Computed values

Ti<sub>3</sub>SnSe<sub>8</sub>, isolated sheet, in-plane ε<sub>xx</sub> = ε<sub>yy</sub> = +1% | SCAN | vacuum work function: 5.6 eV
WMo<sub>2</sub>SnTe<sub>8</sub>, isolated sheet | rev-vdW-DF2 (remark: doubtful) | vacuum work function: 4.7 eV
NiPS<sub>3</sub>, isolated sheet | LDA (remark: doubtful) | vacuum work function: 5.2 eV
MnCrS2Br2, sheet | AM05 (remark: doubtful) | vacuum work function: 5.1 eV
ZrTiS2Se2, sheet | PBE+rVV10L | vacuum work function: 5.5 eV
ordered ReS1.5Se0.5, nanosheet | LDA (remark: doubtful) | vacuum work function: 4.5 eV
TaSnSe<sub>4</sub>, isolated sheet | r2SCAN | vacuum work function: 5.3 eV
WSe2, sheet | PBE | vacuum work function: 5.0 eV
Ge<sub>2</sub>Al<sub>2</sub>S<sub>5</sub>, isolated sheet | PBEsol (remark: doubtful) | vacuum work function: 5.4 eV
ordered NbS<sub>1.5</sub>Se<sub>0.5</sub>, isolated sheet | r2SCAN (remark: doubtful) | vacuum work function: 6.1 eV
VTe<sub>2</sub>, isolated sheet, +1.5% in-plane uniaxial strain perpendicular to the shortest lattice vector | PBE | vacuum work function: 4.6 eV
TiNI, isolated sheet, uniaxially strained by +2% along a shortest lattice vector | PBEsol | vacuum work function: 5.5 eV
Ga<sub>2</sub>SeTe<sub>2</sub>, isolated sheet | PBE | vacuum work function: 4.8 eV
HfSnSSe<sub>3</sub>, isolated sheet | PBEsol+SOC | vacuum work function: 5.8 eV
AlVTe4, sheet | HSE06 (remark: doubtful: this k-mesh is coarse for a metal) | vacuum work function: 5.3 eV
TaSe<sub>2</sub>, isolated sheet | PBE | vacuum work function: 5.4 eV